First-principles data

When Mn_Cu in SnCu3 (P6_3/mmc, #194) (16.7% Mn) is calculated with PBEsol+DMFT, the largest long-lived d-shell local moment in the paramagnetic state is 3.338 μ_B and the maximum instantaneous local moment of a d shell is 3.505 μ_B.